DFT results

| Crystal | Case | Functional | Remark | Result |
|---|---|---|---|---|
| amorphous HfO2 surface with OH at an areal density of 6.7 nm⁻² | Nb atom (bonded to 5 Cl, and to O of the surface) of intact adsorbed NbCl5, 0.84 nm⁻² coverage | r2SCAN+rVV10 | one small patch, and a learned potential made the glass; a bond of the surface opens | smallest bond length d(Nb–Cl) 2.31 Å; largest bond length d(Nb–Cl) 2.65 Å; bond length between adsorbate Nb and surface O 1.87 Å; perpendicular height above the outermost heavy atom of the adsorbate-free substrate 1.8 Å |
| pristine Ir(111) | Nb atom (bonded to 5 Cl, and to 3 Ir of the surface) of intact adsorbed NbCl5, 0.98 nm⁻² coverage | r2SCAN+rVV10 | - | smallest bond length d(Nb–Cl) 2.34 Å; largest bond length d(Nb–Cl) 2.59 Å; minimum Nb–Ir bond distance to the substrate 2.48 Å; d_max(Nb–Ir_surf) 2.95 Å; perpendicular height above the outermost heavy atom of the adsorbate-free substrate 2.3 Å |